Computed values

t-lanthanum vanadate | r2SCAN | La 5d orbital occupancy per atom: 1.1 | lanthanum 5d band centre (filled states only, valence band top at zero): -2.31 eV | La 4f orbital occupancy per atom: 0.2 | lanthanum 4f band centre (filled states only, valence band top at zero): -1.39 eV | V 3d orbital occupancy per atom: 2.9 | vanadium 3d band centre (filled states only, valence band top at zero): -2.76 eV
Tl2Bi8S13 in C2/m | r2SCAN+rVV10 | Tl 6s orbital occupancy per atom: 1.9 | thallium 6s band centre (filled states only, valence band top at zero): -4.14 eV | Tl 6p orbital occupancy per atom: 0.9 | Bi 6s orbital occupancy per atom: 2.0 | bismuth 6s band centre (filled states only, valence band top at zero): -10.03 eV | Bi 6p orbital occupancy per atom: 2.2